amorphous In-Ga-Zn oxide (In:Ga:Zn = 1:3:2), O atom (bonded to 1 In, 1 Ga and 2 Zn; 3.37 Å from the defect) at an O vacancy holding one H (charge +1; as H on metal; the missing O was bonded to 1 In and 2 Ga; nearest metals Ga at 1.8 Å, In at 2.1 Å, Ga at 2.8 Å, Ga at 3.2 Å and Ga at 3.2 Å) / r2SCAN (remark: such values missed their lab check; a learned potential made the glass) / electric quadrupole coupling constant C_Q of the O-17 nucleus -2.93 MHz / EFG asymmetry parameter η 0.65
O–Cd pair (neutral atoms, isolated), state: lowest found, energy reference: free atoms / scalar-relativistic CCSD(T) (remark: not checked against measurements) / V(r = 0.5 Å) 780.3 eV / V(r = 0.6 Å) 428.1 eV / V(r = 0.7 Å) 245.5 eV / V(r = 0.8 Å) 146.7 eV / V(r = 0.9 Å) 89.82 eV / V(r = 1 Å) 55.35 eV
dissociative ionization of gaseous InBr₃(C₂H₄) by electron impact to give InBr₃ + C₂H₄⁺ + 2 e⁻ / B2GP-PLYP-D3(BJ)//ωB97X-D3(BJ) (remark: not checked against measurements) / thermodynamic threshold (T = 0 K) 10.81 eV
theta-Al2O3 (space group C2/m), N on O's site next to a vacancy of Al, in its lowest form at each charge / HSE06 (remark: not checked against measurements) / V_rel (q = -2, E_F = VBM) 0.0 Å3 / defect relaxation volume in charge state -2 at E_F = E_CBM -14.5 Å3
amorphous InGaZnO4 of low density (5.24 g/cm³), metal atom (of those within 4 Å) whose 1s level changes most at an O vacancy (charge +2) / r2SCAN (remark: such values missed their lab check; a learned potential made the glass; some sites aren't minima in HSE06; most sites include a lasting rearrangement of the glass) / average magnitude of C_Q(⁶⁷Zn) over 20 such Zn sites 40.3 MHz / smallest absolute ⁶⁷Zn NQCC (C_Q) of 20 sites with Zn in that position 13.3 MHz / largest absolute ⁶⁷Zn quadrupole coupling constant C_Q among 20 sites occupied by Zn 57.5 MHz / 1σ variation over 20 Zn sites in the unsigned ⁶⁷Zn NMR quadrupolar coupling C_Q 14.2 MHz / size of the quadrupole coupling C_Q of ⁶⁷Zn (mean over the 11 sites where it's bonded to 3 O) 50.8 MHz / size of the quadrupole coupling C_Q of ⁶⁷Zn (mean over the 9 sites where it's bonded to 4 O) 27.4 MHz
CuAu-I ordered InGaAs₂, point defect C_As, alloy with ordered site occupancies, energetically preferred defect structure taken separately for each charge / HSE06 (remark: not checked against measurements) / ΔE_form at ε_vol = -1.5% (hydrostatic), q = -1, E_F at VBM -184 meV / ΔE_form at ε_vol = +1.5% (hydrostatic), q = -1, E_F at VBM 177 meV / formation enthalpy change of the defect in charge state -1 with -2% equibiaxial strain in the (001) plane, Fermi energy at the valence-band edge -331 meV / formation enthalpy change of the defect in charge state -1 with +2% equibiaxial strain in the (001) plane, Fermi energy at the valence-band edge 267 meV / change in defect formation energy at -1% strain under uniaxial stress along [100] of the tetragonal cell for charge state -1, most favorable orientation, Fermi level at the VBM -129 meV / change in defect formation energy at +1% strain under uniaxial stress along [100] of the tetragonal cell for charge state -1, most favorable orientation, Fermi level at the VBM 30 meV
amorphous indium gallium zinc oxide with an atomic ratio of In:Ga:Zn = 4:1:1, O atom (bonded to 2 In, 1 Ga and 1 Zn; 3.87 Å from the defect) at interstitial H (charge -1; as H on metal; nearest metals In at 1.7 Å, In at 2.1 Å, In at 3.1 Å, Ga at 3.2 Å and Ga at 3.4 Å) / r2SCAN (remark: not checked against measurements; a learned potential made the glass; usually not the lowest form at this charge; without the cell's charged background, about 0.2 eV higher per unit of positive charge; with the core hole its sign may differ) / O 1s binding energy shift in the initial-state approximation, relative to the O mean in the pristine film 0.33 eV / O 1s BE shift (initial state only, same atom, defective minus pristine) 0.16 eV
gaseous Ga(OSiH3), name: (siloxo)gallium / binary-encounter-Bethe (BEB) theory on Hartree-Fock orbitals with an ωB97M-V threshold (remark: not checked against measurements) / total electron ionization cross section at 12 eV 0.292 Å² / total electron ionization cross section at 15 eV 1.31 Å² / total electron ionization cross section at 20 eV 3.23 Å² / total electron ionization cross section at 30 eV 5.83 Å² / total electron ionization cross section at 50 eV 7.85 Å² / total electron ionization cross section at 70 eV 8.28 Å²
fluorine-covered α-cristobalite SiO₂(101) at 4.9 F atoms/nm², etch step (*O)3SiF + HF(g) + NH3(g) → (*O)2SiF2 + *OH + NH3(g) (HF breaking the Si-O back bond, with NH3 as the proton's relay), 1.63 nm² surface cell / r²SCAN+rVV10 (remark: the saddle covers only a later part of the step) / Si-F distance at the transition state (a bond that the reaction forms) 1.59 Å / N-H distance at the transition state (a bond that the reaction forms) 1.02 Å / O-H distance at the transition state (a bond that the reaction forms) 1.52 Å / scissile F–H bond length in the transition structure 2.34 Å / scissile N–H bond length in the transition structure 1.11 Å / scissile Si–O bond length in the transition structure 2.30 Å
substrate-free Hf₀.₅Zr₀.₅O₂ film 3 cation layers thick, cut parallel to the (201) plane of the antipolar Pbca crystal, Miller indices referred to a 10.0 × 5.2 × 5.1 Å cell, alternating Hf and Zr planes, clean surface / HSE06 on r²SCAN+rVV10 geometries (remark: not checked against measurements) / ΔE_bulk of the parent phase relative to the m-phase (P21/c) 55.4 meV per cation
gas-phase reaction PtMe2(cod) → PtMe(cod) + Me, cod: 1,5-cyclooctadiene / PBE0-D3(BJ) / reactant Pt-C distance to the leaving group 2.052 Å / sum of Wiberg-Mayer bond orders to the leaving ligand 0.70 / relaxed force constant of the bond that breaks 246 N/m / Bader charge of the leaving ligand in the reactant -0.25 e / bond snapping energy (electronic, unrelaxed fragments) 350 kJ mol⁻¹
LiAg₂Ge (space group Fm3̄m), orientation-averaged, single crystal, diffuse surface scattering (p = 0) / PBEsol + a Boltzmann size-effect model (remark: not checked against measurements; its bulk resistivity comes from a calculation that missed its lab check) / square-wire resistivity at 295 K and 5 nm linewidth 33.8 micro-ohm cm / square-wire resistivity at 295 K and 10 nm linewidth 22.4 micro-ohm cm / square-wire resistivity at 295 K and 20 nm linewidth 16.6 micro-ohm cm / square-wire resistivity at 295 K and 50 nm linewidth 13.3 micro-ohm cm
reaction iPr-dad* → CH3CH(CH3)NCHCHNC(CH3)CH3* + H* on Al/Ni-terminated NiAl(110), iPr-dad: 1,4-diisopropyl-1,4-diazabutadiene / harmonic transition-state theory on RPBE//rev-vdW-DF2 / 200 °C forward rate constant, log10(k/s⁻¹) 4.4 / 300 °C forward rate constant, log10(k/s⁻¹) 5.9 / 400 °C forward rate constant, log10(k/s⁻¹) 6.9 / log₁₀(k_−1/s⁻¹), reverse step, per site with θ = 1 for each reacting adsorbate, T = 300 °C 6.6 / log10 of the reaction probability per incident gas molecule at 300 °C -14.2
polar orthorhombic HfO₂ (space group 29) with cation-site Ca at 3.12% and compensating O vacancies on 1.56% of the O sublattice, (111) layer under equibiaxial strain of -1%, one Hf₃₁CaO₆₃ special quasi-random cell, domain-wall-free switching with interchange of spacer and polar sublayers / r²SCAN+rVV10 / mean anion displacement between the two polarization states, relative to the cations 0.559 Å / effective anion charge averaged over the switching path -1.95 e
adsorbed CCHCHCC on Cu(111) / rev-vdW-DF2 / net QTAIM charge on the adsorbate -1.04 e / ΔΦ_ads at an area of 0.9 nm² per adsorbate -0.46 eV / maximum harmonic vibrational wavenumber of the adsorbate 3055 cm⁻¹
N-precovered Ru(0001) (3.9 N per nm²) with adsorbed CNC(CH₂)NC, surface cell area 1.02 nm² / RPBE//rev-vdW-DF2 (remark: the same calculation in rev-vdW-DF2 missed its lab check on clean surfaces; the layer rearranges into a higher form than its reference, and a lower one may exist; the search may have missed a lower arrangement of the layer) / formation energy w.r.t. CH₄(g) + NH₃(g) + H₂(g) 8.59 eV / weakening of adsorption relative to the clean surface (positive if weaker) 1.18 eV
P21/c monoclinic phase of Hf₀.₅Zr₀.₅O₂ with Sc dopants at 6.25% of cation sites and charge-neutralizing O vacancies at 1.56% of sites, Hf₁₅Zr₁₅Sc₂O₆₃ SQS supercell, one configuration, matched to the polar phase's (111) plane at -2% biaxial strain, own lowest-energy orientation / r2SCAN (remark: not checked against measurements; the monoclinic phase is strongly distorted) / shortest lattice parameter of the pseudocubic cell 5.060 Å / second-longest pseudocubic lattice parameter 5.159 Å / longest pseudocubic lattice parameter 5.349 Å
single Y atom on free-standing ML 1H-MoS₂ with a pair of nearest-neighbour vacant S columns / r²SCAN+rVV10 (remark: not checked against measurements; leaving the opening costs more) / permeation barrier across the sheet, referenced to the landing site 3.18 eV
α-In₂Se₃ monolayer, at -1% biaxial strain, uniform polarization reversal at fixed lattice, starting with the fourfold metal below and sixfold above, s is the path length over all atoms / r²SCAN+rVV10 (remark: not checked against measurements) / energy relative to the start at s = 1.9 Å 8.3 meV per 5-atom cell / energy relative to the start at s = 2.21 Å -8.2 meV per 5-atom cell / energy relative to the start at s = 2.53 Å -13.8 meV per 5-atom cell
gas-phase reaction Si(OMe)3(OCH2CF3) → Si(OMe)3 + OCH2CF3 / a collision-limit estimate on CCSD(T)//PBE0-D3(BJ) (remark: not checked against measurements) / log10 of an upper bound on the high-pressure rate constant in s⁻¹ at 200 °C -38.9 / log10 of an upper bound on the high-pressure rate constant in s⁻¹ at 300 °C -28.6 / log10 of an upper bound on the high-pressure rate constant in s⁻¹ at 400 °C -21.3
N–Os pair (neutral atoms, isolated), state: lowest found, energy reference: free atoms / scalar-relativistic CCSD(T) (remark: not checked against measurements; lacks spin-orbit coupling, which matters here) / V(r = 0.8 Å) 133.0 eV / V(r = 0.9 Å) 72.86 eV / V(r = 1 Å) 38.78 eV / V(r = 1.1 Å) 18.99 eV / V(r = 1.2 Å) 7.371 eV / V(r = 1.3 Å) 0.490 eV
Zn–Nb pair (neutral atoms, isolated), state: lowest found, energy reference: free atoms / scalar-relativistic Hartree-Fock (remark: not checked against measurements) / V(r = 2.2 Å) 1.661 eV / V(r = 2.4 Å) 0.749 eV / V(r = 2.6 Å) 0.308 eV
dimerized 2×1 (100) surface of Si₀.₅Ge₀.₅ with one hydrogen atom chemisorbed on each dimer atom, band of the symmetric Si-C stretch of CH3 bonded to Si (one mode per cell) at the reacting site after the step Si-H* + SiMe3(NMe2) → Si-SiMe3* + HNMe2, cell area 1.2 nm² / r²SCAN+rVV10 (remark: not checked against measurements; this method's intensities are noisy on Si and Ge, and weak ones by twofold or more; one random arrangement of the alloy; the product may have lower forms) / out-of-plane IR intensity per cell 4.3 km/mol
gaseous InMe3(NHMe2)⁺, doublet, cation of: (dimethylamine)trimethylindium / ωB97X-D3(BJ) / Hirshfeld spin pop. per CH3 ligand (max) 0.80 / Hirshfeld spin population on the dimethylamine ligand 0.01
Ne–Al pair (neutral atoms, isolated), lowest electronic state found, positive when Al carries the partial positive charge / scalar-relativistic r²SCAN / electric dipole moment at an internuclear distance of 0.4 Å -2.90 D / electric dipole moment at an internuclear distance of 0.45 Å -2.96 D / electric dipole moment at an internuclear distance of 0.5 Å -2.98 D / electric dipole moment at an internuclear distance of 0.6 Å -3.03 D / electric dipole moment at an internuclear distance of 0.7 Å 0.15 D / electric dipole moment at an internuclear distance of 0.8 Å -2.62 D
one F atom on free-standing monolayer h-BN with a single B vacancy / HSE06-D3(BJ) on r²SCAN+rVV10 geometries (remark: r2SCAN+rVV10 missed the one such barrier measured; only between two bound sites, not for getting free; leaving the opening costs more; partly strain, at r2SCAN+rVV10's lattice constant) / activation energy for crossing the sheet from the site where it lands 0.93 eV
clean (110) facet of W, reaction HfCp(NMe2)3 → Hf(C5H5)(NMe2)2* + NMe2* (HfCp(NMe2)3 = (cyclopentadienyl)tris(dimethylamido)hafnium) at a full inhibitor layer of bis(dimethylamino)dimethylsilane (bound by SiMe2(NMe2)2 → SiC4H12N* + C2H6N*; 1.3 per nm²), lateral cell area 1.48 nm², under 10 Pa of gas / transition-state theory on optB88-vdW//r²SCAN+rVV10 (remark: not checked against measurements; an unconfirmed saddle; the inhibitors move aside, over an unknown barrier; with estimated vibrations) / common logarithm of the forward reaction rate coefficient (per second, from the adsorbed state) at 250 °C -19.6
gaseous AlH2(NEt2), name: (diethylamido)dihydridoaluminium / ωB97X-D3(BJ) / central atom–ligand distance d(Al–H) 1.585 Å / distance between the aluminum and nitrogen atoms 1.770 Å / H-Al-H bond angle 124 ° / angle between the Al–H and Al–N bonds 118 °
Ta(HBr)(NH)Br₂* on the N-terminated ε-TaN(101̄1) surface / rev-vdW-DF2 (remark: some starts fell apart, so it may be short-lived) / Ta–N bond length in the adsorbate 2.04 Å / N–H bond length in the adsorbate 1.03 Å
uncovered (111) face of iridium, Cl atom (in Cl2Si; bonded to Si) of reacted SiHCl3 (split into Cl2Si (on Ir), H (on Ir) and Cl (on Ir)), at a coverage of 0.98/nm² / PBEsol ΔSCF on r²SCAN+rVV10 geometries (remark: not checked against measurements; other products may be lower) / ΔE_B(Cl 2p3/2) relative to Si-bonded Cl in SiHCl₃ gas with the surface's pre-adsorption work function added -1.87 eV
hexagonal lanthanum(III) oxide (space group P3̄m1), point defect W_La / HSE06 (remark: spin-orbit coupling matters here, and is left out; less sure for a partly filled d or f shell; r2SCAN misplaces the host's 4f levels; a charge may not be stable; the host's gap may be too narrow) / transition level ε(-1/-2) measured from the VBM 4.61 eV / transition level ε(-1/-2) measured down from the CBM 0.66 eV / transition level ε(-2/-3) measured from the VBM 4.63 eV / transition level ε(-2/-3) measured down from the CBM 0.65 eV
Y-doped anatase TiO₂ with 4 Y substituting for Ti and 2 oxygen vacancies per 8 formula units, lowest-energy arrangement identified, zero stress, space group C2/c / PBEsol (remark: not checked against measurements; the anatase cell is probably only metastable; the anatase cell is partly reconstructed) / ω_min of the optical phonons at Γ (22-atom cell, nonanalytic term excluded) 48 cm⁻¹ / highest optic-mode wavenumber at the Brillouin-zone centre (cell of 22 atoms, LO–TO splitting omitted) 896 cm⁻¹